[r²SCAN+rVV10] benzotriazole adsorbed on fluorinated α-Al2O3(0001), with 15.3 bridging F per nm², molecularly adsorbed at 0.73 per nm²: min. nonbonded d(N···F), N in adsorbate, F in surface = 2.89 angstrom